Computed values

| crystal | symmetry | case | method | result |
|---|---|---|---|---|
| W4PtCuAl10 | Fmmm | Zn substituting for Al (next to 6 Al, 1 Cu, 1 Pt and 4 W), 1 in 20 | BEEF-vdW | density of states within about 0.4 eV of the Fermi level 0.405 states/eV per atom |
| MnNi6Zn | P-6m2 | neutral Mn-on-Ni antisite defect (Mn(Ni)) (site 1 of 2), 24-atom cell | r2SCAN | density of states within about 0.4 eV of the Fermi level 0.682 states/eV per atom; spin polarisation near the Fermi level -43.35 %; net spin moment of the cell 24 μB; largest spin moment on one atom 3.633 μB |